First-principles data

With LDA, we obtain for Mn5Si3-type Zr5Si3 [P6_3/mcm] a net spin moment of 0.00 μ_B/atom. With r2SCAN, we obtain for Cu3Si [P6_3/mmc] a signed spin polarisation of the current (majority +, minority −) of 0.00 %, a minimum plasma frequency over all directions of 6.83 eV, a maximum plasma frequency over all directions of 7.59 eV, a ρ × λ of 9.5 10⁻¹⁶ Ω m², a ρλ figure of merit along the optimum axis of 8.3 10⁻¹⁶ Ω m² and a worst-axis ρλ product of 10.2 10⁻¹⁶ Ω m². Calculations on a (201)-oriented surface of Nb2ReB2 [P4/mbm] with r2SCAN yield a surface energy per unit area of 3.11 J/m^2. With r2SCAN, we obtain for stannite-type Cu2MgSnSe4 (elements: metals) a lowest antisite pair formation energy of 0.17 eV. With r2SCAN, we obtain for La2InTe [Cmcm] an elastic shear modulus of 28 GPa and an elastic modulus of 71 GPa. With r²SCAN+rVV10, we obtain for ordered Hg0.75Zn0.25Se [I-42m] an elastic shear modulus of 16 GPa and an elastic modulus of 43 GPa. Calculations on MgCu4In [F-43m] with r2SCAN yield a ρ of 7.66 g/cc, an energy relative to the most stable decomposition products of -22 meV per atom, an atomization energy per atom of 3.40 eV atom⁻¹ and a DOS at E_F of 0.43 per eV per atom. Calculations on CaMg(AsO4)F [C2/c] with r²SCAN+rVV10 yield a ΔH_f of -2.78 eV atom⁻¹. Calculations on a (001)-oriented surface of Hf4ON [P2/m] with r²SCAN+rVV10 yield an electron work function of 4.36 eV. Calculations on BaMg2 [P6_3/mmc] with r²SCANh yield a ΔH_f of -0.10 eV atom⁻¹. Experiment gives it a formation enthalpy of -6.4 kJ/mol (MgZn2 type (C14), 298 K). With r2SCAN, we obtain for L21 Rh2CuSn a ρ of 11.05 g/cc, an energy relative to the most stable decomposition products of -87 meV per atom, an atomization energy per atom of 4.85 eV atom⁻¹ and a DOS at E_F of 0.39 per eV per atom. With the study of adsorption in BEEF-vdW (on RPBE's structures), we obtain for a (31-1)-oriented surface of Ti4N3 [C2/m] (slab: large) a Bayesian error estimate σ for the adsorption energy of oxygen (BEEF-vdW) of 0.47 eV. Calculations on a (102)-oriented surface of YZrRu2 [P4/mmm] with r2SCAN yield an electron work function of 3.92 eV. With r2SCAN, we obtain for K3La(PO4)2 [P2_1/m] an elastic shear modulus of 25 GPa and an elastic modulus of 65 GPa. With r²SCAN+rVV10, we obtain for AgZnGaTe3 [I-42d] a net spin moment of 0.00 μ_B/atom. Calculations on LuCuSn [P63mc] with r2SCAN yield a ΔH_f of -0.60 eV atom⁻¹.